When Ta2Ru6Al3Zn (I4mm) is calculated with DFT-PBEsol (remark: doubtful), the energy of mixing from TaRu3Al2 and TaRu3Zn2 in the P4/mmm structure is 6.058 meV/atom.